Calculated properties

Within G0W0@ωB97X-D3(BJ)//ωB97X-D3(BJ), gaseous SiHMe (name: hydrido(methyl)silicon) (remark: not checked against measurements) is found to have an E_B of occupied level 5 (numbered from the HOMO, degenerate levels grouped) of 22.7 eV.
gaseous GeHBr (name: bromogermylene) was studied in G0W0@ωB97X-D3(BJ)//ωB97X-D3(BJ) (remark: not checked against measurements), where its E_B of occupied level 5 (numbered from the HOMO, degenerate levels grouped) equals 24.1 eV.
gaseous GeS2 (name: germanium disulfide) was studied in G0W0@ωB97X-D3(BJ)//ωB97X-D3(BJ) (remark: not checked against measurements), where its E_B of occupied level 5 (numbered from the HOMO, degenerate levels grouped) equals 21.8 eV and its E_B of occupied level 6 (numbered from the HOMO, degenerate levels grouped) equals 23.0 eV.